First-principles data

gaseous Mo(C2Me2)(CO)5, name: (2-butyne)pentacarbonylmolybdenum by ωB97M-V//ωB97X-D3(BJ) => C 2p character of the excess-electron orbital in the fragmented anion 50 %, O 2p character of the excess-electron orbital in the fragmented anion 20 %, Mo 4d character of the excess-electron orbital in the fragmented anion 18 %, excess-electron MO character beyond the occupied free-atom AO shells in the dissociated anion 6 %, r_rms of the excess-electron orbital (fragmented anion) 2.3 Å